c-boron phosphide, Hf substituting for B, Hf relaxes away from the ideal site, net defect charge +1, phonon scattering by carriers not included by r²SCAN + T-matrix and Boltzmann transport (remark: this method missed its lab check on dopants that give free carriers) => lattice thermal conductivity at 300 K (1e17 defects/cm³) 463 W/(m K), lattice thermal conductivity at 300 K (1e18 defects/cm³) 416 W/(m K), lattice thermal conductivity at 300 K (1e19 defects/cm³) 274 W/(m K), lattice thermal conductivity at 300 K (1e20 defects/cm³) 96.6 W/(m K)
4H-SiC (space group P63mc), Al on C's site, 4H polytype, hexagonal (h) C site, charge +1, 2 unpaired electrons, no free-carrier scattering, 1e20 defects/cm³, averaged over directions by PBEsol (partly with r²SCAN force constants) + T-matrix and Boltzmann transport (remark: the same calculation in r2SCAN missed its lab check on dopants that give free carriers; leaves out scattering by the defect's spin or reorientation; from a small supercell, whose images affect the defect strongly; sensitive to a small gap between the defect's levels) => lattice thermal conductivity at 300 K (with only the defect's mass change) 370 W/(m K)
corundum (alumina), interstitial Na atom, direction-averaged, q = +1, n$_{def}$ = 1e20 cm⁻³, carrier-phonon scattering not included by r²SCAN + T-matrix and Boltzmann transport (remark: this method missed its lab check on dopants that give free carriers; the defect's scattering is probably a little low) => lattice thermal conductivity at 300 K (with only the defect's force-constant change, as if it had no mass) 34.3 W/(m K)
diamond (carbon), substitutional Hf, electrically neutral by r²SCAN + T-matrix and Boltzmann transport (remark: this method missed its lab check; rough, as it's largely extrapolated to long waves) => lattice thermal conductivity at 300 K (1e21 defects/cm³) 64.4 W/(m K)